{"compound": "the aqueous cleavage of the Ge-N bond of Ge(OH)3-NH2 (a cluster model of the oxidised surface of a nitride of Ge) by HF", "system": "3 further explicit waters, etchant at 1 mol/L, associative path", "method": "ωB97M-V/C-PCM//B3LYP-D4", "remark": "this method missed its lab check", "Gibbs energy of the reactant complex relative to the separated reactants (25 °C) [kJ/mol]": 8.3, "Gibbs energy of the first transition state relative to the separated reactants (Ge-F forms, 25 °C) [kJ/mol]": 14.3, "Gibbs energy of the intermediate relative to the separated reactants (adduct, 25 °C) [kJ/mol]": -47.2, "Gibbs energy of the product complex relative to the separated reactants (25 °C) [kJ/mol]": -52.9}
{"compound": "Si–F bond cleavage in SiH3-F by OH⁻ in aqueous solution", "system": "explicit solvation by 3 further H2O, 1 mol dm⁻³ etchant, by an associative mechanism", "method": "PBE0-D3(BJ)/SMD//B3LYP-D4", "remark": "this method missed its lab check", "Gibbs energy of the reactant complex relative to the separated reactants (25 °C) [kJ/mol]": 31.4, "Gibbs energy of the intermediate relative to the separated reactants (adduct, 25 °C) [kJ/mol]": -19.3, "Gibbs energy of the second transition state relative to the separated reactants (Si-F breaks, 25 °C) [kJ/mol]": -5.4, "Gibbs energy of the product complex relative to the separated reactants (25 °C) [kJ/mol]": -33.2}
{"compound": "the aqueous cleavage of the Si-O bond of Si(OH)2F-OSiH3 (a cluster model of SiO2) by acetic acid", "system": "3 further explicit waters, etchant at 1 mol/L, associative path", "method": "PBE0-D3(BJ)/SMD//B3LYP-D4", "remark": "this method missed its lab check", "Gibbs energy of the reactant complex relative to the separated reactants (25 °C) [kJ/mol]": 9.6, "Gibbs energy of the first intermediate relative to the separated reactants (adduct, 25 °C) [kJ/mol]": 48.5, "Gibbs energy of the second intermediate relative to the separated reactants (adduct, 25 °C) [kJ/mol]": 67.5, "Gibbs energy of the third transition state relative to the separated reactants (Si-O breaks, 25 °C) [kJ/mol]": 79.8, "Gibbs energy of the product complex relative to the separated reactants (25 °C) [kJ/mol]": 42.2}
{"compound": "aqueous reaction In(OH)2(H2O)-OSi(OH)3 + HF (In–O cleavage, In silicate cluster model)", "system": "3 additional explicit H₂O, etchant at 1 mol L⁻¹, path starting with binding of the new group at the metal center", "method": "r2SCAN-D4/SMD//B3LYP-D4", "remark": "this method missed its lab check; includes the metal's uptake of water; the metal may hold too few waters; forms with a further bridge, which can be much lower, were left out", "Gibbs energy of the reactant complex relative to the separated reactants (25 °C) [kJ/mol]": -49.0, "Gibbs energy of the first transition state relative to the separated reactants (In-F forms, 25 °C) [kJ/mol]": -31.1, "Gibbs energy of the first intermediate relative to the separated reactants (with the bond whole and a new group other than water on the metal, 25 °C) [kJ/mol]": -62.7, "Gibbs energy of the second transition state relative to the separated reactants (2 H transfers, 25 °C) [kJ/mol]": -46.0, "Gibbs energy of the second intermediate relative to the separated reactants (with the bond whole and a new group other than water on the metal, 25 °C) [kJ/mol]": -47.1, "Gibbs energy of the third transition state relative to the separated reactants (In-O breaks, 25 °C) [kJ/mol]": -30.5}